Computed values

| crystal | symmetry | system | theory | result |
|---|---|---|---|---|
| cubic Mg<sub>2</sub>PtPd | Fm-3m | +1% axial strain in the [111] direction | LDA | density of states within about 0.2 eV of the Fermi energy 0.356 states/eV per atom; mean Fermi speed 7.931 10⁵ m/s |
| cubic TiWCo<sub>4</sub> | F-43m | - | PBE | density of states within about 0.2 eV of the Fermi energy 1.548 states/eV per atom; spin polarisation near the Fermi level -12.84 %; highest spin moment of any atom 0.362 μB |